First-principles data

## diamond cubic silicon in No. 227, N_Si-S_Si associate
HSE06 results
(+/0) defect level above the top of the valence band: 1.05 eV
(+/0) defect level below the bottom of the conduction band: 0.09 eV

## hexagonal boron nitride, Vac_B× center, under boron-rich conditions
r2SCAN+rVV10 results
E_f: 10.14 eV

## cubic ordered ZnSe₀.₂₅S₀.₇₅ in No. 215, F_Se center
r2SCAN with HSE06 band edges results
(+/-) defect level above the top of the valence band: 2.34 eV
(+/-) defect level below the bottom of the conduction band: 0.69 eV

## monoclinic Rb₂C₆O₄Br₂·2H₂O(101) surface in No. 14, terminated by Br over a half-occupied layer of H and O, from the bulk band edges
HSE06 results
electron affinity: 3.20 eV